{"formula": "Ni3ZnB2", "sg": "C2/m", "case": "r2SCAN structure, axes b < c < a", "xc": "r2SCAN + Boltzmann transport with a constant mean free path", "remark": "this method missed its lab check; the bands' parts of the mean Hall coefficient nearly cancel, so unequal scattering could change even its sign", "Hall carrier concentration nH at 295 K (from the magnitude of the mean RH) [×10²² cm⁻³]": 29.1, "Hall mobility μH at 295 K per nanometer of mean free path [cm²/Vs]": 0.148}
{"formula": "B2 ScAl", "sg": "Pm-3m", "case": "r²SCAN geometry", "xc": "r2SCAN + Boltzmann transport with a constant mean free path", "remark": "this method missed its lab check; the bands' parts of the mean Hall coefficient nearly cancel, so unequal scattering could change even its sign", "Hall carrier concentration nH at 295 K (from the magnitude of the mean RH) [×10²² cm⁻³]": 9.06, "Hall mobility μH at 295 K per nanometer of mean free path [cm²/Vs]": 0.350}
{"formula": "Zr3Cu4Si4", "sg": "Immm", "case": "r2SCAN structure, axes a < b < c", "xc": "HSE06 + Boltzmann transport with a constant mean free path", "remark": "the same calculation in r2SCAN missed its lab check", "Hall carrier concentration nH at 295 K (from the magnitude of the mean RH) [×10²² cm⁻³]": 2.35, "Hall mobility μH at 295 K per nanometer of mean free path [cm²/Vs]": 1.39}
{"formula": "Lu3Ni6Si2", "sg": "Im-3m", "case": "r2SCAN structure", "xc": "HSE06 + Boltzmann transport with a constant mean free path", "remark": "the same calculation in r2SCAN missed its lab check", "Hall carrier concentration nH at 295 K (from the magnitude of the mean RH) [×10²² cm⁻³]": 0.0928, "Hall mobility μH at 295 K per nanometer of mean free path [cm²/Vs]": 6.45}